Crystal & Symmetry & System & Functional & Remark & Result \\
\hline
initially bare Cu(111), then modified (added Cl: 9.1 per nm²) & - & recoil ejection of CuCl from the surface, kick along the outward normal to the group CuCl as a whole with ligands that it shared with its neighbours, which has 9 Cu-Cu, 2 Cu-Cl and 2 Cl-Cu bonds to the surface and whose Cu lies 1.60 Å below the highest atom, 0.66 nm² cell at 0 K, one trajectory after a recoil of 5.297 eV & r²SCAN molecular dynamics & - & upward displacement of the CuCl after 150.13 fs 3.56 Å; upward displacement of the CuCl after 181.39 fs 4.04 Å; upward displacement of the CuCl after 221.58 fs 4.53 Å; upward displacement of the CuCl after 270.7 fs 5.00 Å \\
gas-phase ligand exchange PtH2(CH3)Cp + BH3 → PtH3Cp + BH2CH3 & - & - & ωB97X-D3(BJ) & - & length of the reacting Pt–C bond in the first reactant 2.06 Å; Pt–C Mayer bond order in the first reactant (reacting bond) 0.91; atomic charge of Pt in the first reactant from Hirshfeld population analysis 0.34 e; B–H bond length (reacting bond, second reactant) 1.20 Å; Mayer bond order (MBO) of the reactive B–H bond in the second reactant 0.98; boron partial charge in reactant 2 (Hirshfeld scheme) 0.18 e \\
the reaction Ni(acac)2* + O* → Ni(acac)* + CH3C(O)2CHC(CH3)O* on Ni(111) & - & acac: acetylacetonate & harmonic transition-state theory on optB88-vdW//rev-vdW-DF2 & the same calculation in rev-vdW-DF2 missed its lab check on barriers & log10(k$_f$/s⁻¹) at 200 °C, per site at unit coverages -3.7; log10(k$_f$/s⁻¹) at 300 °C, per site at unit coverages -0.5; log10(k$_f$/s⁻¹) at 400 °C, per site at unit coverages 1.7; lg(k$_{rev}$/s⁻¹) at 300 °C, site-normalised, unit coverages 9.5 \\
α-Al2O3 & R-3c & interstitial Ir, charge +2, spin 1/2, about Ci symmetry, nucleus: Al with 6 O at 1.81 to 2.09 Å, 2.87 Å from the atom with the most spin, mean of 2 alike & DD-PBE0 on HSE06 geometries & - & ²⁷Al nuclear quadrupole coupling constant (NQCC) 2.91 MHz; Voronoi atomic spin population ρ -0.002 electrons \\
molybdenite (MoS$_2$) & No. 194 & nearest-neighbor H$_\text{i}$–O$_\text{S}$ pair, 2H polytype, at the measured lattice, charge 0, Cs symmetry, atom: the defect's O, with 1 H and 3 Mo as neighbours & r2SCAN meta-GGA & - & on-site force constant along the stiffest axis (all other atoms fixed) 53.4 eV/Å²; on-site force constant along the intermediate principal axis (all other atoms fixed) 12.3 eV/Å²; self-force constant along the softest principal axis with the rest of the lattice frozen 8.57 eV/Å² \\
Mn_Ti at the coincidence-site interface between C54 TiSi$_2$(001) and WC-structure TaN(0001) terminated by Ta & - & one solute atom in 1.38 nm², cells matched 7:19 at the surfaces, in-plane twist 4.2°, TaN strains -1.2% and -1.8%, abc setting ordered shortest to longest & r2SCAN meta-GGA & not checked against measurements; an idealized interface, with no sites tried inside the TaN; the host has moments that may be an artifact; the conductor would break within itself first & surface segregation energy of a substitutional solute from bulk TiSi$_2$ onto the TiSi$_2$ fracture surface (< 0 when bound) -1.01 eV \\
amorphous Si$_{40}$O$_{70}$ cell representing SiOₓ at x = 1.75 & - & reaction Si-O + HBr → Si-Br + H-O of one molecule with one Si-O bond, final state, r(Si–O) = 1.64 Å before reaction, one bond chosen for a low product energy, attacked SiO_4, leaving OSi_2, angle to the bond 128° & r²SCAN+rVV10 & the glass is a bond-switching model & Bader charge on Si at the site of attack 3.15 e; net atomic charge of the leaving O from Bader analysis -1.48 e; Bader charge q of the Br from the incoming molecule -0.69 e; transferred-H Bader charge 0.66 e \\
initially bare Pd(111), after adsorbing 11.4 Br per nm² & - & removal of one surface atom as PdBr2(g), 0.79 nm² cell & rev-vdW-DF2//r²SCAN+rVV10 & not checked against measurements; a rebuilt layer, which a real surface needn't reach; an upper bound; its electronic state is in doubt; r2SCAN+rVV10's magnetism here may be an artefact & removal energy at the easiest site found, with any ligands taken from the surface 2.60 eV \\
gas-phase oxidative addition Ru(CH3)Cp(CO) + CH3CH2I → Ru(C2H5)(CH3)CpI(CO) & - & - & r²SCAN-D4//ωB97X-D3(BJ) & the same calculation in ωB97M-V missed its lab check on activation energies; backside and radical paths weren't searched & H(TS) − H(separated reactants) at 298 K on the singlet (S = 0) surface 17.0 kJ/mol \\
short-circuited capacitor of wurtzite Al$_{0.67}$Sc$_{0.33}$N (0001) between a Pt(111) bottom electrode and a Pd(111) top electrode & - & 8 cation planes thick, ordered alloy with zigzag chains of the rarer cation, fcc Pt and fcc Pd strained to fit the film, abrupt single-domain model, at the bottom electrode & LDA on r²SCAN+rVV10 geometries & the same calculation in r2SCAN+rVV10 missed its lab check; includes any change in the interface's bonding & n-type SBH difference between polarization states (away from minus toward the electrode) -0.29 eV \\
oxygen interstitial near the heterointerface of an amorphous La$_2$O$_3$ film on amorphous SiO$_2$ & - & at a depth of 4.4 Å in amorphous La$_2$O$_3$ from interface 1, first shell of 2 La + 1 Si for defect charge +2 and 2 La + 1 Si for -2 & TASK & one site in one model; includes a wider rearrangement of the stack; the defect moves or rebonds away from this site; its depth differs with its charge; the same calculation in HSE06 missed its lab check & effective correlation energy U_eff at charge state -1 -0.98 eV \\
amorphous SiO$_2$ structure of typical density obtained via bond-switching moves & - & one Cl2 molecule & PBE0-D3(BJ) on r²SCAN+rVV10 geometries & not checked against measurements; the glass is a bond-switching model & median lowest-site insertion energy E$_{ins}$ (5 cells, free-gas reference, negative = bound) -0.47 eV \\
cubic Sc$_2$O$_3$ & - & V$_\text{Sc}$ center, Sc site, CN = 6 (O), d$_{avg}$ = 2.12 Å, M = 0 μB (q = -1), 1 μB (q = -2), metastable at q = -2 & HSE06 hybrid DFT & one charge is never the lowest (negative U); a lower electronic state was found; the carrier changes its orbital on the way; one vibration describes it poorly; such barriers missed their lab check, and real ones can be far lower & Marcus electron-capture barrier, q = -1 0.01 eV; ΔE$_b$ for hole capture, q = -2 (classical, from potential energy curves along the configuration coordinate) 0.25 eV; Marcus hole-capture barrier, q = -2 0.12 eV \\
CaF$_2$ (111) surface & - & top Ca atom (originally bonded to 7 F) carrying 1 py (py = pyridine), 1.52 nm² surface cell & r²SCAN+rVV10 & - & Bader charge of the Ca atom 1.69 e; total Bader charge of the ligands 0.03 e; outward displacement of the Ca atom 0.12 Å; shortest calcium–surface bond length 2.37 Å; number of bonds anchoring the calcium atom to the surface that remain 7 \\
Ge dangling bond back-bonded to three Ge atoms near the GeO$_2$/Ge(110) interface & - & 0.9 Å into the Ge from interface 1, total charge 0, reaction: Ge• + H2 → Ge-H + H & HSE06 + transition-state theory with a kT/h prefactor & one path at one site in one model; the released atom ends up bonded, not free; may include a change elsewhere in the stack; not checked against measurements & base-10 logarithm of the zero-point-corrected forward rate in s⁻¹ at 125 °C 2.3; base-10 logarithm of the zero-point-corrected forward rate in s⁻¹ at 400 °C 6.8; log10(k$_{rev}$/s⁻¹) with zero-point energy correction at 125 °C 4.5; log10(k$_{rev}$/s⁻¹) with zero-point energy correction at 400 °C 8.2 \\
diamond-cubic Ge & No. 227 & nearest-neighbor Si$_\text{Ge}$–N$_\text{Ge}$ pair, at the measured lattice, charge 0, spin 1/2, about Cs symmetry, nucleus: N with 1 Si at 1.80 Å and 2 Ge at 1.99 to 2.00 Å, part of the defect, 3.02 Å from the atom with the most spin & HSE06 hybrid DFT & - & isotropic ¹⁴N hfcc 39.8 MHz; dipolar hyperfine coupling T of ¹⁴N (A∥ = A$_{iso}$ + 2T) 3.42 MHz; ¹⁴N quadrupole coupling constant e²qQ/h -3.70 MHz; nuclear quadrupole coupling asymmetry η 0.29; Voronoi atomic spin population ρ 0.094 electrons; s-projected spin magnetization within the atom's PAW sphere 0.013 electrons \\
nonpolar orthorhombic Hf$_{0.5}$Zr$_{0.5}$O$_2$ (110) surface, space group Pbcn & - & with H2O at Δμ = -1.5 eV (relative to the free molecule, 0 K), most stable termination located & r²SCAN+rVV10 & this method missed its lab check & surface energy 1.31 J m⁻² \\
activated complex in the gas-phase protolytic reaction between NbCl$_4$I and HI that yields NbCl$_3$I$_2$ and HCl & - & on the singlet potential energy surface & ωB97X-D3(BJ) & - & Nb···Cl separation in the bond undergoing cleavage 2.54 Å; Mayer bond order of the breaking Nb–Cl bond 0.69; H···I separation in the bond undergoing cleavage 1.81 Å; Mayer bond order of the breaking H–I bond 0.56; r(Nb–I) for the bond being formed 2.95 Å; MBO(Nb···I) for the bond being formed 0.65 \\
BN & No. 216 & nearest-neighbor H$_\text{i}$–S$_\text{N}$ pair, net charge +1, electron spin 1/2, roughly Cs local symmetry & r²SCAN on HSE06 geometries & this charge is never the stable one & total spin population on the B atoms 0.56 electrons; total spin population on the H atoms 0.13 electrons; total spin population on the N atoms 0.27 electrons; total spin population on the S atoms 0.03 electrons \\
w-AlN & - & nearest-neighbor S$_\text{N}$–Mg$_\text{Al}$ pair, charge +1, spin 1/2, about Cs symmetry, nucleus: Mg with 4 N at 1.97 to 2.41 Å and 1 S at 2.35 Å, part of the defect, 2.12 Å from the atom with the most spin & HSE06 hybrid DFT & - & ²⁵Mg quadrupolar coupling constant C$_Q$ -19.3 MHz; nuclear quadrupole coupling asymmetry η 0.31; Voronoi atomic spin population ρ 0.028 electrons; s-projected spin magnetization within the atom's PAW sphere -0.001 electrons; PAW-sphere p spin population of the atom 0.008 electrons; d-projected spin magnetization within the atom's PAW sphere 0.005 electrons \\
Fe_2 cluster on 1L-MoTe$_2$ & - & lowest-energy isomer identified, without surface reaction & r²SCAN+rVV10 & this method missed its lab check; an atom lies within the surface; includes the cost of raising sunken adatoms to the surface; rests on an intact structure that is metastable against reacting with the surface & binding energy per atom relative to isolated adatoms (positive = bound) -1.04 eV; E_(N−1) + E$_1$ − E$_N$ (adsorbed clusters and isolated adatom) -2.09 eV \\
CH$_3$CH(CH$_3$)OH(ad) on a Rh(111) slab preloaded with 1.9 acac ligands per nm² & - & 1.57 nm² cell, acac: acetylacetonate & rev-vdW-DF2 & - & shortest O–Rh bond length between adsorbate and surface 2.18 Å; d_C–C of the adsorbed species 1.52 Å; d_C–O of the adsorbed species 1.46 Å \\
vacancy-compensated Gd-doped Pca2₁ HfO$_2$, Gd on 6.25% of cation sites and vacancies on 1.56% of O sites & - & epitaxially strained to the (111) plane of the polar phase at -1% biaxial strain, in its own lowest-energy orientation, single Hf$_{30}$Gd$_2$O$_{63}$ SQS & DFT-LDA & not checked against measurements & energy referenced to the polar Pca21 film 0.0 meV per formula unit \\
HfO$_2$($\bar{1}$11) (monoclinic, hydroxylated, 2.3 terminal OH nm⁻² + 2.3 bridging OH nm⁻²) & - & surface O atom (bonded to H and Hf, and to Hf of the adsorbate; 0.2 Å above the adsorbate-free surface's top heavy atom) beside intact adsorbed Hf(OtBu)4, θ = 0.57 nm⁻² & r²SCAN on r²SCAN+rVV10 geometries & - & O Bader charge (ground state) -1.31 e; atoms-in-molecules (AIM) charge on O with the core vacancy present and its charge counted -0.83 e \\
amorphous InGaZnO$_4$ quenched at 3 K/ps & - & Ga atom (bonded to 5 O; 3.70 Å from the defect) at an O vacancy with one H 4.4 Å away (charge +1; as H on metal; the missing O was bonded to 2 Ga and 1 Zn; the metals nearest to the vacant site are Ga at 1.8 Å, Ga at 2.0 Å, Zn at 2.7 Å, Zn at 2.9 Å and Zn at 3.2 Å) & r2SCAN meta-GGA & such values missed their lab check; a learned potential made the glass & ⁷¹Ga QCC (C_Q) 17.9 MHz; asymmetry parameter of the nuclear quadrupole interaction 0.81 \\
amorphous oxide of In and Ga in the atomic ratio 1:1 & - & O atom (bonded to 2 In and 1 Ga; 3.04 Å from the defect) at an O vacancy holding one H (charge -1; as H on metal; the missing O was bonded to 1 In and 3 Ga; nearest metals In at 1.5 Å, Ga at 1.7 Å, Ga at 2.1 Å, Ga at 2.7 Å and Ga at 3.0 Å) & HSE06 on r²SCAN geometries & such values missed their lab check; a learned potential made the glass; metals trap two of the electrons, and in HSE06 such forms are almost never as stable as charge +1; includes a lasting rearrangement of the glass & ¹⁷O quadrupolar coupling constant C_Q 6.25 MHz \\
aqueous conversion of [Hf(OH)$_4$(H$_2$O)$_2$] and C$_9$H$_7$NO into [Hf(C$_9$H$_6$NO)(OH)$_3$(H$_2$O)] with elimination of 2 H$_2$O & - & ligand, in any protonation state: 8-hydroxyquinolinate & PBE0-D3(BJ)/SMD//B3LYP-D4 with 12 explicit outer waters & not checked against measurements, and ωB97M-V/SMD's mean absolute error on binding constants is 2.5 log units & log_10 K (25 °C) 9.5 \\
ruthenium silicide RuSi & No. 221 & La diffusing by the vacancy mechanism, Ru-substitutional, in a pair with V_Ru, rich limits at Δμ$_i$ = 0 or zero vacancy formation energy, whichever is reached first, without other compounds & RPBE on r²SCAN geometries & the same calculation in r2SCAN missed its lab check; an upper bound; diffusion in real samples may be far faster & activation energy for diffusion including vacancy formation in the ruthenium-rich limit 3.16 eV; activation energy for diffusion including vacancy formation in the silicon-rich limit 2.69 eV \\
wurtzite GaN & P63mc & Au on Ga's site, charge 0, spin 1, about Cs symmetry, nucleus: N with 3 Ga at 1.88 to 1.93 Å and 1 Au at 2.12 Å, 2.12 Å from the atom with the most spin, mean of 2 alike & DD-PBE0 on HSE06 geometries & the ground state is unsure & isotropic ¹⁴N hfcc 3.49 MHz; dipolar hyperfine coupling T of ¹⁴N (A∥ = A$_{iso}$ + 2T) 3.19 MHz; ¹⁴N quadrupole coupling constant e²qQ/h 0.88 MHz; Voronoi atomic spin population ρ 0.163 electrons \\
hexagonal La2O3 & P-3m1 & N on O's site, net spin 1 μB at charge +4 and 2 μB at charge +3, in a metastable form at charge +4 & HSE06 hybrid DFT & may be a broken-symmetry spin state; one charge is never the lowest (negative U); the host also self-traps holes; such energies were too low in their lab check & vertical absorption energy for exciting a valence band electron to the defect at charge +4 1.25 eV \\
the reaction Hacac* → acac* + H* on Al-terminated Ni2Al3(10-11) & - & Hacac: acetylacetone (enol), acac: acetylacetonate & optB88-vdW//rev-vdW-DF2 & not checked against measurements & surface reaction energy ΔE, each adsorbate in its own cell -0.91 eV \\
H$_3$PO$_4$-mediated Ge–O cleavage of Ge(OH)$_2$F-OSiH$_3$ in water (cluster model for the oxide of SiGe) & - & with 3 extra explicit water molecules and 1 M etchant, via an associative route & ωB97M-V/SMD//B3LYP-D4 & this method missed its lab check & gas-phase electronic contribution to ΔG‡ at 25 °C 87.9 kJ/mol; implicit solvation contribution to the free energy barrier at 25 °C -36.7 kJ/mol; zero-point energy contribution to the Gibbs free energy of activation at 25 °C 3.0 kJ/mol; thermal enthalpy contribution to ΔG‡ at 25 °C -1.2 kJ/mol; entropic contribution (−TΔS‡) to the Gibbs free energy of activation at 25 °C 3.9 kJ/mol \\